When Y2FeSn4 intermetallic (Amm2) is calculated with r2SCAN, the normalized volume derivative of the magnetic moment, (V/M)(dM/dV) is 1.10 and the K is 66.3 GPa.
When yttrium cobalt silicide (Y4Co7Si6) (Im-3m) is calculated with r2SCAN, the normalized volume derivative of the magnetic moment, (V/M)(dM/dV) is 3.78 and the K is 121 GPa.